Simulation summary

formula	space group	theory	remark	result
Ce2Br2Cl3	C2/m	HSE06	-	calculated electronic band gap 1.11 eV
WMnRu2	Fm-3m	r2SCAN	-	density of electronic states at εF 0.24 per eV per atom
YNiSb2	P4/nmm	r2SCAN	-	interband part of Im ε(ω) at a photon energy of 0.5 eV 96; interband part of Im ε(ω) at a photon energy of 0.75 eV 51; interband part of Im ε(ω) at a photon energy of 1 eV 30; interband part of Im ε(ω) at a photon energy of 1.25 eV 23; interband part of Im ε(ω) at a photon energy of 1.5 eV 13; interband part of Im ε(ω) at a photon energy of 2 eV 9.3
Hf3Ru5B2	P4/mbm	r2SCAN	-	Hf 5d electron count per atom (filled states) 2.8; occupied Hf 5d band center relative to the Fermi level -2.47 eV; Ru 4d electron count per atom (filled states) 7.3; occupied Ru 4d band center relative to the Fermi level -2.49 eV; B 2p electron count per atom (filled states) 2.4; occupied B 2p band center relative to the Fermi level -4.01 eV
SmCoSi3	I4mm	r2SCAN	-	nearest-neighbour Co–Si distance 2.23 Å; nearest-neighbour Sm–Si distance 2.98 Å
Sr2YUO6	P2_1/c	r2SCAN+U	-	electron m* at 8° relative to the a–b plane normal 1.8 mₑ; electron effective mass along b 2.3 mₑ; electron effective mass along a direction 8° from [100] 2.6 mₑ
LaNiCuZn	R3m	r2SCAN	metallic, and in good metals electrons carry most of the heat	Wiedemann–Franz estimate of κe at T = 300 K 21 W/mK; B/G 3.00; longitudinal wave velocity 4.04 km s⁻¹; shear sound velocity 1.94 km s⁻¹; mean sound speed 2.18 km s⁻¹; TD 245 K; minimum lattice thermal conductivity κ_min 0.63 W/mK
Ta3CoAl2C	Fd-3m	r2SCAN	-	formation energy -0.61 eV per atom
K3Au5Tl	Imma	r2SCAN	-	free-carrier plasma energy without interband screening 2.56 eV; unscreened plasma energy (minimum over polarisation directions) 2.05 eV; −Re(ε)/Im(ε) at a wavelength of 633 nm 0.17; fraction of incident sunlight absorbed by an opaque specimen 46 %; daylight transmission at 10 nm thickness 32 %; width of the energy range where the principal components of Re ε differ in sign 0.00 eV
RbNaCdSe2	P3m1	r2SCAN+rVV10	-	me* 0.19 mₑ
Ba2Sr2Zn	I4/mmm	r2SCAN	-	μ_0M_s 0.026 T; spin polarization P at the Fermi energy -28 %
LiPdAlF6	P-31c	r2SCAN	-	dE_g/dP 6.8 meV/GPa; calculated change in band gap per unit volumetric strain -0.61 eV; calculated hydrostatic deformation potential of the lowest direct gap (dE/d ln V) -0.73 eV; d(log moment)/d(log volume) 0.00; bulk modulus 90.6 GPa
K3Ag2ZnF9	C2/m	HSE06	-	calculated electronic band gap 0.18 eV
TiTaNb2	P4/mmm	r2SCAN	-	mean atomic volume 17.8 Å³/atom
C8H17Cl4N3O4Sn	Ima2	r2SCAN+rVV10	-	Sn-site Vzz -2.34 ×10²¹ V/m²; asymmetry parameter η of the Sn EFG tensor 0.51
Na2HgNiF7	Imma	r2SCAN+U	-	mean atomic volume 13.1 Å³/atom
BaPt3As	Cmcm	r2SCAN	-	Ba 5p electron count per atom (filled states) 6.0; occupied Ba 5p band center relative to the Fermi level -13.01 eV; Pt 5d electron count per atom (filled states) 9.1; occupied Pt 5d band center relative to the Fermi level -3.17 eV; As 4s electron count per atom (filled states) 1.7; occupied As 4s band center relative to the Fermi level -12.16 eV
Ca3Pd20Si6	Fm-3m	r2SCAN	-	mean Ca Bader volume 12.4 Å^3; mean Pd Bader volume 18.0 Å^3; mean Si Bader volume 9.9 Å^3
Y6As3TeS2	C2/m	r2SCAN	-	average partial charge on yttrium by Bader partitioning 1.77 e; average partial charge on arsenic by Bader partitioning -1.97 e; average partial charge on tellurium by Bader partitioning -1.46 e; average partial charge on sulfur by Bader partitioning -1.62 e
K9Eu3Si12O32F2	P-1	r2SCAN shifted to the HSE06 gap	-	n at 589 nm along the indicatrix axis 41° from the crystallographic c axis 1.51; 589 nm refractive index along an indicatrix axis inclined at 45° to b 1.52; RI at 589 nm (vibration direction 6° from a) 1.53
BaMgCrF7	P2_1/c	r2SCAN+U	-	formation energy -3.68 eV per atom
C9H12N2O6	P1	r2SCAN+rVV10	-	mean C Bader volume 6.6 Å^3; mean H Bader volume 4.5 Å^3; mean O Bader volume 15.8 Å^3; mean N Bader volume 13.4 Å^3
BaMg2Zn2Sn2	R-3m	r2SCAN	-	formation energy -0.35 eV per atom
Mn3TeO8	C2/m	r2SCAN+U+rVV10	-	formation energy -1.71 eV per atom